DFT results

[PBEsol on HSE06 geometries] beta-Si3N4 [P63/m], B on Si's site next to C on N's site, charge +1, spin 1/2, on the N site with 3 Si at a mean 1.73 Å, about C1 symmetry: summed spin population Σρ(B) = 0.01 electrons, summed spin population Σρ(C) = 0.67 electrons, summed spin population Σρ(N) = 0.23 electrons, summed spin population Σρ(Si) = 0.08 electrons
[PBEsol ΔSCF on r2SCAN+rVV10 geometries] hydroxylated monoclinic ZrO2(-111) surface (4.5 bridging OH/nm²), surface O atom (bonded to 2 H and Zr; donating an H bond to O; 0.9 Å above the adsorbate-free surface's top heavy atom) beside reacted CF3COOH (split into C2F3O2 (on Zr) and H (on O)), θ = 0.75 nm⁻² (remark: its lab check passed, but had no case like this; other products may be lower): O 1s XPS peak position on a binding-energy scale zeroed at the adsorbate-free surface's vacuum level and calibrated with one measured line = 538.27 eV, XPS chemical shift of O 1s from the substrate component = 3.44 eV